Computed values

With r²SCAN, we obtain for Zr incorporated on the Al sublattice paired with Mg incorporated on the Al sublattice in sapphire (Al2O3) (defect charge of 0) a Q_Al (Bader, single atom at r = 2.9 Å from the defect centre) of 2.51 e, a Q_O (Bader, single atom at r = 3.0 Å from the defect centre) of -1.65 e, a Q_O (Bader, single atom at r = 3.1 Å from the defect centre) of -1.60 e, a Q_O (Bader, single atom at r = 3.2 Å from the defect centre) of -1.65 e, a Q_O (Bader, single atom at r = 3.3 Å from the defect centre) of -1.56 e and a q_Bader(Al) averaged over 2 atoms 3.6 Å from the defect center of 2.51 e.

Calculations on nitrogen substituting for oxygen near the interface of amorphous HfO2 on amorphous InGa3Zn2O8 (1.1 Å into the amorphous HfO2 from interface 1, at a site bonded to 3 Hf, Fermi level at the VBM of amorphous InGa3Zn2O8, against N2 molecules and O2 molecules) with r²SCAN (remark: one site in one model; includes a wider rearrangement of the stack; not converged with the cell's size; not checked against measurements) yield a ΔH_f (q = +5) of -2.43 eV, a ΔH_f (q = +4) of -1.17 eV, a ΔH_f (q = +3) of 0.66 eV, a ΔH_f (q = +2) of 2.40 eV and a ΔH_f (q = +1) of 3.88 eV.

With PW6B95-D3(BJ)//ωB97X-D3(BJ), we obtain for the reactant complex of the gas-phase protolysis Ir(acac)(cod) + HCOOH → Ir(HCOO)(cod) + Hacac (singlet; Hacac: acetylacetone (enol), acac: acetylacetonate, cod: 1,5-cyclooctadiene) (remark: not checked against measurements) an enthalpy relative to the separated reactants at 298 K of -34.6 kJ mol⁻¹.

Calculations on a Ga atom (bonded to 4 O; 3.20 Å from the defect) at an O vacancy holding two H (charge +2; as one H on metal and a hydroxyl; the missing O was bonded to 1 Ga and 3 Zn; nearest metals Ga at 1.8 Å, Zn at 1.9 Å, Zn at 2.5 Å, Ga at 3.2 Å and Zn at 3.2 Å) in Ga-Zn-O in the amorphous phase (Ga:Zn at. ratio 1:5) with r²SCAN (remark: such values missed their lab check; a learned potential made the glass) yield a NQCC C_Q for Ga-71 of 26.0 MHz and an asymmetry parameter η of the electric field gradient tensor of 0.30.

With rev-vdW-DF2, we obtain for an ordered monolayer of the thiol C11H24OS (R-SH → RS* + H*, R = 11-hydroxyundecyl, H* on a surface anion) on clean rutile SnO2 (110) surface (molecules packed at 4.66 per nm², 2 to a cell) (remark: this kind of calculation missed its lab check; sensitive to the slab's thickness; such changes were mostly too negative; may be far off, as the layer closes the slab's gap) a WF shift vs. uncoated substrate (flat-band vacuum-level step) of -1.84 eV.

Calculations on the gas-phase dissociative ionization e⁻ + BMe2(OPh) → BMe2⁺ + OPh + 2 e⁻ with CCSD(T)//ωB97X-D3(BJ) (remark: not checked against measurements) yield a thermochemical threshold E_th(0 K) of 11.21 eV.

Calculations on CdSe [F-43m] (in tension along [110], other stresses relaxed) with GGA-PBEsol (remark: not checked against measurements) yield an engineering tensile strain at peak stress of 20 %.

Calculations on Co substituting for Ni at the coincidence interface of NiAl(110) with Si-terminated 3C-SiC(111) (substituting for Ni 3.1 Å from the interface plane, one solute atom per 1.16 nm², matched at 10:14 surface cells, rotated by 10.9°, SiC strained by 1.4% and -0.6%) with r²SCAN (remark: not checked against measurements; an idealized interface, with no sites tried inside the SiC) yield a solute segregation energy, referenced to a substitutional site in bulk NiAl (negative values favour segregation) of -0.11 eV.

With r²SCAN with semicore states, we obtain for an O atom (bonded to 1 In and 2 Ga at 1.85 to 2.25 Å) in In-Ga-O in the amorphous phase (In:Ga at. ratio 1:1) (non-defective cell, melt-quench realization 6) (remark: such values missed their lab check; a learned potential made the glass) a C_Q(¹⁷O) of 5.09 MHz.

With ωB97M-V//ωB97X-D3(BJ), we obtain for gaseous PH(NEtMe)2 (name: bis(ethylmethylamino)phosphine) (remark: not checked against measurements) an ionization energy without geometry relaxation of 7.98 eV and an IP_ad of 7.24 eV.

With PBEsol ΔSCF on r²SCAN geometries, we obtain for interstitial H paired with a vacancy on the O sublattice in rutile (TiO2) (charge +1, atom: O with 3 Ti at 1.84 to 2.01 Å, 3.9 Å from the defect) (remark: such values missed their lab check; the H fills the vacancy) an O 1s core-level shift (CLS) referenced to the ideal bulk crystal of 0.20 eV.

Calculations on the SiH4* → SiH3* + H* step on CoSi2(111) with Si termination and 4.0 Cp per nm² preadsorbed (cell cross-section 1.49 nm^2) with harmonic transition-state theory on r²SCAN+rVV10//rev-vdW-DF2 (remark: the same calculation in rev-vdW-DF2 missed its lab check on clean surfaces' barriers; the layer has a lower arrangement that the search missed; the barrier may be too high, as the path starts above the reactants' lowest state; the saddle has no imaginary mode on a rigid slab; the layer rearranges into a higher form than its reference, and a lower one may exist; DFT didn't follow the whole path) yield a log10 of the rate constant of the forward reaction in s⁻¹ at 200 °C of 4.9, a log10 of the rate constant of the forward reaction in s⁻¹ at 300 °C of 6.0, a log10 of the rate constant of the forward reaction in s⁻¹ at 400 °C of 6.7 and a log10 of the reactive sticking probability at 300 °C, assuming no blocking by the layer of -5.8.

With r²SCAN, we obtain for BaF2 [Fm-3m] (fluorite-type structure, in tension along [100], other stresses relaxed) a strain energy at 1% tensile strain of 0.4 meV/atom, a strain energy at 2.5% tensile strain of 2.5 meV/atom, a strain energy at 5% tensile strain of 10.0 meV/atom, a strain energy at 7.5% tensile strain of 22.6 meV/atom, a strain energy at 10% tensile strain of 40.3 meV/atom and a strain energy at 12.5% tensile strain of 63.3 meV/atom.

With HSE06 on r²SCAN+rVV10 geometries, we obtain for a free-standing ZrO2 slab (parent phase: tetragonal P42/nmc, orientation: (001), cation layers: 6) (NH3 adsorbed on both surfaces at 1 per 26 Å² each, indexed to lattice parameters 3.6, 3.6 and 5.2 Å) (remark: not checked against measurements; the film left that phase as it relaxed, and what it became depends on the search; the bare film is only metastable) a [E(slab + n NH3) − E(bare slab) − n E(NH3)]/n of -1.275 eV.

Calculations on a 5-atom Ni cluster on bare wurtzite ZnO(10-10) (lowest heaped or upright form) with r²SCAN+rVV10 yield a minimum Ni-Ni interatomic distance in the cluster of 2.28 Å, a d_min to surface O of 1.98 Å, a total Bader charge of the cluster of 0.90 e, a net spin magnetization of the cluster by Hirshfeld partitioning of 5.1 μB and an adhesion energy of the cluster to the support, without cluster relaxation energy (positive = attractive) of 5.97 eV.

Calculations on a vacancy on the Ga sublattice paired with Hf incorporated on the Ga sublattice in β-Ga2O3 [C2/m] (most stable geometry for each charge state) with HSE (remark: not checked against measurements) yield a lowest eigenvalue of the elastic dipole tensor in charge state -2, with the Fermi level at the VBM (positive for lattice expansion) of 1.7 eV, a middle eigenvalue of the elastic dipole tensor, charge state -2, E_F at the valence band maximum (positive for lattice expansion) of 10.0 eV and a largest elastic dipole eigenvalue at charge -2, Fermi energy at the valence-band maximum (positive if the lattice expands) of 18.4 eV.